At the rev-vdW-DF2 level, the reaction Ru(CH2CHCHCH2)(CO)3(g) + 9/16 chd(g) → Ru(s) + 15/16 C6H6(g) + 13/16 CH2CHCHCH2(g) + 3/2 CO2(g) (chd: 1,3-cyclohexadiene) (remark: this method missed its lab check, putting depositions too far uphill) shows an electronic energy change of the reaction, ΔE of -1.12 eV, a reaction Gibbs energy at 200 °C with all gaseous species at partial pressures of 1 bar of -2.08 eV, a reaction Gibbs energy at 300 °C with all gaseous species at partial pressures of 1 bar of -2.27 eV and a reaction Gibbs energy at 400 °C with all gaseous species at partial pressures of 1 bar of -2.46 eV.

At the rev-vdW-DF2 level, the reaction Mo(CH2CHCHCH2)3(g) + 3 CH3CH2OH(g) → Mo(s) + 3 CH3CHO(g) + 6 C2H4(g) (remark: this method missed its lab check, putting depositions too far uphill) shows an electronic energy change of the reaction, ΔE of 2.85 eV, a reaction Gibbs energy at 200 °C with all gaseous species at partial pressures of 1 bar of -1.89 eV, a reaction Gibbs energy at 300 °C with all gaseous species at partial pressures of 1 bar of -2.77 eV and a reaction Gibbs energy at 400 °C with all gaseous species at partial pressures of 1 bar of -3.63 eV.